Simulation summary

Li3TeF (space group Pm-3m, no. 221) was studied in r2SCAN+rVV10, where its incompressibility equals 44 GPa.
Within r²SCAN, the (100) surface plane of ZrGeO4 (space group I4_1/amd, no. 141) is found to have a specific surface energy of 0.97 J m⁻².
Pb2La2O7 (space group Fd-3m, no. 227) was studied in G0W0@r2SCAN, where its calculated E_g^QP (G₀W₀) equals 2.36 eV.
Within r²SCAN, NiCrO4 (space group Cmcm, no. 63) is found to have an incompressibility of 88 GPa.
Within G0W0@r2SCAN (with r2SCAN's spin-orbit coupling added), Sr2HfSiO6 (space group Fm-3m, no. 225) is found to have a calculated direct bandgap E_g,dir (G0W0 with SOC) of 6.77 eV and a calculated offset of the smallest direct gap above the band gap in G0W0 with SOC of 0.00 eV.
The (100) surface plane of CaAlCrO4 (space group Pnma, no. 62) was studied in r²SCAN, where its specific surface energy equals 1.84 J m⁻².
Within r²SCAN, the (101) surface plane of Ti4Os5Ge (space group C2/m, no. 12) is found to have a specific surface energy of 2.93 J m⁻².
Within r²SCAN, the (01-18) surface plane of KSrCaNF2 (space group R3m, no. 160) is found to have a specific surface energy of 0.54 J m⁻².